DFT results

crystal & symmetry & system & method & E_form [eV] \\
\hline
TaMoSSe3 & P3m1 & neutral Se vacancy (site 2 of 3), 24-atom cell, from the pure elements & PBE+D3(BJ) & 3.39 \\